When the gas-phase ion-pair formation e⁻ + Ru(PhEt)(chd) → Ru(chd)⁻ + PhEt⁺ + e⁻ (PhEt: ethylbenzene, chd: 1,3-cyclohexadiene) is calculated with r²SCAN-D4//ωB97X-D3(BJ) (remark: not checked against measurements), the thermochemical threshold energy at 0 K is 11.16 eV.
When the aqueous half-reaction [MnO4]⁻ + e⁻ ⇌ [MnO4]²⁻ is calculated with r²SCAN-D4/SMD//B3LYP-D4 with no outer waters and a literature proton hydration energy (remark: the same calculation in ωB97M-V/SMD missed its lab check; the method's mean absolute error on like measurements is 0.26 V), the standard reduction potential vs SHE is 0.11 V.
We ran HSE06 (partly with r²SCAN force constants) + T-matrix and Boltzmann transport on W on Si's site in 4H-SiC (space group P63mc) (4H polytype, quasi-cubic (k) Si site, charge +2, no free-carrier scattering, 1e20 defects/cm³, 300 K, relaxation-time approximation) (remark: the same calculation in r2SCAN missed its lab check on dopants that give free carriers; the defect's scattering is probably a little low; from a small supercell, whose images affect the defect strongly) and found that its phonon frequency (below which 50% of the heat is carried) is 2.7 THz and its phonon mean free path (below which 50% of the heat is carried) is 190 nm.
When the reaction 1/2 [Cu(Me-amd)]2(g) + 8/3 [AlH(CH3)2]2(g) → CuAl(s) + 1/3 Al(Me-amd)(CH3)2(g) + 2/3 AlH2(Me-amd)(g) + 10/3 Al(CH3)3(g) + 2 H2(g) (Me-amd: N,N'-dimethylacetamidinate) is calculated with ωB97M(2) with measured sublimation enthalpies and rev-vdW-DF2's formation energy of the solid (remark: the same calculation in ωB97M-V missed its lab check), the reaction enthalpy at 298 K is 0.11 eV.
We ran rev-vdW-DF2//r²SCAN+rVV10 on an inhibitor layer of hexafluoroacetylacetone (enol) (bound by Hhfac + NH2* → C5HO2F6* + NH3) on amorphous Si3N4 film surface with NH2 and NH site densities of 4.3 and 4.3 nm⁻², respectively (1.16 nm² surface unit cell) (remark: r2SCAN+rVV10 missed its lab check on layers' densities and losses; one patch of a glass that a learned potential made; the slab has a lower form) and found that its saturation coverage (until sites run out or further molecules gain over 0.5 eV less than the first) is 1.7 molecules per nm².
When Al on Si's site next to C on Si's site in diamond cubic Si (space group Fd-3m) (in its lowest form at each charge) is calculated with HSE06, the change in formation energy at a hydrostatic volume change of -1.5% (charge -1, Fermi level at the valence band top) is -194 meV, the change in formation energy at a hydrostatic volume change of +1.5% (charge -1, Fermi level at the valence band top) is 185 meV, the change in formation energy at -2% biaxial strain in the (001) plane in the most favourable orientation (charge -1, Fermi level at the valence band top) is -432 meV, the change in formation energy at +2% biaxial strain in the (001) plane in the most favourable orientation (charge -1, Fermi level at the valence band top) is 132 meV, the change in formation energy at -1% strain under uniaxial stress along [110] in the most favourable orientation (charge -1, Fermi level at the valence band top) is -154 meV and the change in formation energy at +1% strain under uniaxial stress along [110] in the most favourable orientation (charge -1, Fermi level at the valence band top) is 29 meV.
We ran r²SCAN+rVV10 on the reaction [C6H17N2Si]* + Hf(NMe2)4 → NMe2* + [C6H17N2Si]Hf(NMe2)3* (Hf(NMe2)4 = tetrakis(dimethylamido)hafnium) at a full inhibitor layer of bis(dimethylamino)dimethylsilane (bound by SiMe2(NMe2)2 → SiC6H17N2* + ½ H2; 1.9 per nm²) on bare Ru(0001) (1.57 nm² cell) (remark: not checked against measurements; from a constrained structure, not a true saddle) and found that its transition-state energy (relative to the separated reactants) is 1.64 eV and its activation barrier (from the adsorbed state) is 2.38 eV.
We ran r²SCAN+rVV10 on a 3-layer stack of MoSi2N4 in AbBcBbA BcCaCcB AbBcBbA stacking (stacking listed bottom to top, anions in uppercase) and found that its spacing between the facing atomic planes of layers 1 and 2 (from the bottom) is 2.993 Å and its spacing between the facing atomic planes of layers 2 and 3 (from the bottom) is 2.993 Å.